Calculated properties

DFT-PBE gives ZrN (P63/mmc) a density of 7.199 g/cm³, a mean distance to the nearest neighbour of 2.300 Å, a lattice constant a of 3.194 Å, a lattice constant c of 5.496 Å and a mean distance from the Zr site to its 6 nearest neighbours of 2.300 Å. In experiments on ZrN (cubic, Fm-3m), the density is 7.3 g/cm³ (293 K).